*SiH4 → *SiH3 + *H on (CH3)3CN*-precovered Mo(110), 1.7 (CH3)3CN* nm⁻², simulation cell of 1.75 nm² in the surface plane | r2SCAN+rVV10//rev-vdW-DF2 (remark: the same calculation in rev-vdW-DF2 missed its lab check on clean surfaces' barriers; no saddle was found on the path) | energy of the highest point on the proposed path relative to the gas-phase reactant -2.92 eV
TiN(111) with a full monolayer of O at the next-layer N lattice sites and 1/3 ML H bonded to O, (ethylcyclopentadienyl)(pyrrolyl)ruthenium adsorbed, lateral cell area: 0.93 nm² | rev-vdW-DF2//r2SCAN+rVV10 (remark: not checked against measurements) | molecular E_ads, negative for exothermic adsorption -1.23 eV
a free-standing (100) film of 6 cation layers cut from body-centred tetragonal (P42/mnm) GaN, indexed on a 5.5 × 5.5 × 3.2 Å cell, bare | r2SCAN+rVV10 (remark: this method missed its lab check) | Δd_1,2/d_bulk (cation layers counted from the surface, average of both surfaces) -4.2 % | Δd_2,3/d_bulk (cation layers counted from the surface, average of both surfaces) -1.0 % | Δd_3,4/d_bulk (cation layers counted from the surface, average of both surfaces) -0.5 %
amorphous In-Ga-Zn oxide (In:Ga:Zn = 5:1:6), O atom (neighbours Zn at 1.95 Å (which has 3 O), Zn at 2.15 Å (4 O), In at 2.18 Å (6 O), Zn at 2.20 Å (4 O); 2.6 Å from the defect) at an O vacancy holding one H (charge 0; as H on metal; the missing O was bonded to 2 In and 2 Zn; nearest metals Zn at 1.9 Å, Zn at 2.1 Å, In at 2.1 Å, In at 2.3 Å and In at 3.7 Å) | r2SCAN (remark: a learned potential made the glass; this form is never the stable one in HSE06) | local s spin magnetization inside the PAW sphere 0.003 electrons | p-orbital spin population in the atom's PAW sphere 0.074 electrons
monoclinic HfO2 (P21/c), defect pair of a zirconium dopant on a hafnium site and a hydrogen interstitial defect, defect charge -1, C1 point symmetry | RPBE at r2SCAN's lattice | d_min(H–Hf) at the defect 1.983 angstrom
SnS-type SnSe monolayer, +1% in-plane biaxial strain, relaxed starting from a polar phase | r2SCAN+rVV10 (remark: not checked against measurements) | valence band maximum relative to the vacuum above (at 0.78 of the way from Γ to X) -4.748 eV | CBM energy at 0.80 of the distance from Γ to Y, referenced to the top-surface vacuum level -3.250 eV
NH3 adsorbed on α-cristobalite SiO2(101) with 4.9 Cl per nm², coverage 0.61 per nm², intact | RPA+rSE@PBEsol//r2SCAN+rVV10 (remark: not checked against measurements) | binding energy to the surface (negative if bound) -0.26 eV
Ge_Mo point defect in suspended monolayer 2H-MoS2 | r2SCAN+rVV10 + spin-orbit coupling (remark: such values missed their lab check) | transition level ε(+1/0) measured from the VBM 0.05 eV | transition level ε(+1/0) measured down from the CBM 1.68 eV | ε(+1/0) vs. vacuum -6.07 eV | transition level ε(0/-1) measured from the VBM 0.90 eV | transition level ε(0/-1) measured down from the CBM 0.83 eV | ε(0/-1) vs. vacuum -5.23 eV
initially bare Ni(100), after adsorbing 8.3 S per nm², 0.96 nm² cell | r2SCAN+rVV10 (remark: from a provisional projection) | mean ICOHP per S–Ni bond, added S with 4 Ni neighbours -2.44 eV | ⟨ICOBI⟩(S–Ni), added S, CN_Ni = 4 0.37
A15 AuZr3 (Pm-3n), r2SCAN-relaxed structure | r2SCAN + spin-orbit coupling | mean Fermi velocity v_F 3.76 ×10⁵ m/s
a bilayer of α-In2Se3 (fourfold side up) on α-In2Se3 (fourfold side down) midway between AbBcA BaCcB and AbBcA CbAaC stacking, at +2% biaxial strain, sites lettered from the bottom, anions in capitals | HSE06-D3(BJ) on r2SCAN+rVV10 geometries (remark: not checked against measurements; sensitive to the layer spacing, which this method didn't relax) | total energy minus that of the AbBcA BaCcB-stacked structure 38.30 meV per unit cell
cation-deficient rocksalt AlN with 6.25% Hf and 2.08% compensating vacancies on the cation sublattice, σ = 0, single SQS configuration, Al44Hf3N48 | r2SCAN+rVV10 | effective coordination number of hafnium 5.8 | mean bond length around Hf 2.118 angstrom | effective coordination number of aluminum 5.9 | mean bond length around Al 2.027 angstrom | effective coordination number of nitrogen 5.8 | mean bond length around N 2.032 angstrom
a-Al2O3 (7.2 OH/nm²), reaction O-H* + AlMe2(OiPr) → O-AlMe(OiPr)* + CH4 (AlMe2(OiPr) = isopropoxodimethylaluminium) at a full inhibitor layer of bis(dimethylamino)dimethylsilane (bound by SiMe2(NMe2)2 + H* → SiC4H12N* + C2H7N; 1.8 per nm²), lateral cell area: 1.11 nm² | r2SCAN+rVV10 (remark: one patch of a glass that a learned potential made; the slab has a lower form) | Bader partial charge on the reacting O atom in the transition-state structure -1.56 e | Bader partial charge on the reacting H atom in the transition-state structure 0.53 e | Bader partial charge on the reacting Al atom in the transition-state structure 2.50 e | Bader partial charge on the reacting C atom in the transition-state structure -0.58 e
NH2OH-induced In-O bond rupture in the In(OH)2(H2O)-OIn(OH)2(H2O) cluster model of In2O3 in aqueous media with the reagent's O as the donor atom, plus 3 explicit H2O, etchant conc. 1 M, route beginning with attachment of the incoming group to the metal | PBE0-D3(BJ)/SMD//B3LYP-D4 (remark: this method missed its lab check; the change with temperature is unreliable; the metal has fewer neighbors than in many solids, so may react far more easily than its film; the metal may hold too few waters; ωB97M-V's barriers on metals are below measured ones; forms with a further bridge, which can be much lower, were left out) | log₁₀(k_TST/s⁻¹) per bond (80 °C, [etchant] = 1 M) 6.0
4H-CSi, copper dopant on a carbon site, 4H, C(k) site, neutral charge state, 3 unpaired electrons, defect concentration 1×10²⁰ cm⁻³ | PBEsol (partly with r2SCAN force constants) + T-matrix and Boltzmann transport (remark: the same calculation in r2SCAN missed its lab check; leaves out scattering by the defect's spin or reorientation; from a small supercell, whose images affect the defect strongly) | average rate of phonon scattering by defects at 2 THz 0.98 ns⁻¹ | average rate of phonon scattering by defects at 3 THz 19 ns⁻¹ | average rate of phonon scattering by defects at 4 THz 570 ns⁻¹ | average rate of phonon scattering by defects at 6 THz 58 ns⁻¹ | average rate of phonon scattering by defects at 8 THz 120 ns⁻¹ | average rate of phonon scattering by defects at 12 THz 120 ns⁻¹
the aqueous cleavage of the Hf-N bond of Hf(OH)3-NHHf(OH)3 (a cluster model of the oxidised surface of a nitride of Hf) by HF2⁻, 3 further explicit waters, etchant at 1 mol/L, a path on which the metal first binds the new group | PBE0-D3(BJ)/SMD//B3LYP-D4 (remark: this method missed its lab check; includes the metal's uptake of water; the metal may hold too few waters; forms with a further bridge, which can be much lower, were left out) | free energy of the pre-reaction complex with respect to the isolated reactants at 25 °C -130.6 kJ mol⁻¹ | free energy of the Hf–F bond-forming transition state TS1 relative to the isolated reactants at 25 °C -109.3 kJ mol⁻¹ | Gibbs free energy change from the separated reactants to the bond-intact intermediate bearing a new non-water ligand on the metal center at 25 °C -169.9 kJ mol⁻¹ | Gibbs free energy change ΔG on going from the separated reactants to the second TS (Hf–N scission) at 25 °C -122.3 kJ mol⁻¹ | product-complex free energy at 25 °C, referenced to the free reactants -234.0 kJ mol⁻¹